First-principles data

When Ir₈SiO₁₅ (R3, no. 146) (closely spaced impurity pair) is calculated with DFT-r2SCAN (remark: doubtful: it includes the strain energy of another functional's geometry), the interaction energy of the pair (negative for attraction) is 2.270 eV.

When ordered Sr₁.₇₅Ca₀.₂₅Sb₀.₅As₀.₅ (C2, no. 5) (pair arrangement: intermediate) is calculated with r2SCAN+SOC (remark: doubtful: it includes the strain energy of another functional's geometry), the interaction energy of the pair (negative for attraction) is -0.011 eV.

When Zr₇SnNb₂C₄N₆ (P1, no. 1) (closely spaced impurity pair) is calculated with DFT-PBEsol (remark: doubtful: the reference from which the result counts may be unsound), the interaction energy of the pair (negative for attraction) is -0.087 eV.

We ran DFT-r2SCAN on Ga₇HgP₄As₄ (P1, no. 1) (well-separated dopants) (remark: doubtful: the cell, or its vacuum, may be too small for this result) and found that its interaction energy of the pair (negative for attraction) is -1.290 eV.